First-principles data

At the r2SCAN+SOC level, the point defect La_Y in YMg₂Ge₂ (I4/mmm) (1 in 5) shows an electronic density of states near the Fermi level (within about 0.4 eV) of 0.384 states/eV per atom.

According to DFT (PBEsol), ordered Cd₀.₈Hg₀.₂Te (I4̄m2) has a harmonic mean of the directional hole effective masses of 0.081 mₑ, a G_VRH of 14.16 GPa, a Hill-averaged Young's modulus of 38.13 GPa, an elastic stiffness coefficient c11 of 64.57 GPa and an elastic stiffness coefficient c12 of 24.32 GPa.

According to DFT (r2SCAN), the point defect Sb_Mo in ordered W₀.₅Mo₀.₅O₂ (C2/m) (1 in 6) (remark: doubtful) has an energy of substitution of 4.33 eV.

At the DFT (LDA) level, a sheet of WSnS4 (Cm) (1 layer) (remark: doubtful: it includes the strain energy of another functional's geometry) shows a ΔH_f of -0.39 eV atom⁻¹.

According to HSE12s, the (100) Al₄CuNiRu₂ surface (I4mm) (10.0 Å film) has a theoretical E_g of 0.00 eV.

According to MS-PBEl, the (101̄0) Zn₆HfSc₂ surface (P6/mmm) (19.3 Å film) has an electronic density of states near the Fermi level (within about 0.2 eV) of 0.764 states/eV per atom.

According to DFT (PBEsol), GaAlPt₁₂Hf₂ (I4/mmm) has a volume per atom of 15.2 Å³ per atom.

At the DFT (PBEsol) level, In₄K₄As₃P (P1) (remark: doubtful: it relaxed to a cell whose proportions differ from the given one's by over 8%) shows an average electron effective mass of 0.17 mₑ.